Simulation summary

gaseous Mo2Cl10 (from the crystal with space group P-1, 1 formula unit per primitive cell) was studied in r2SCAN on an unrelaxed geometry taken from a crystal, where its energy of the broken-symmetry S = 0 state relative to the S = 1 state equals 1.0 kJ/mol, its energy of the S = 0 state relative to the S = 1 state equals 77 kJ/mol, its energy of the S = 2 state relative to the S = 1 state equals 183 kJ/mol and its energy of the S = 3 state relative to the S = 1 state equals 366 kJ/mol.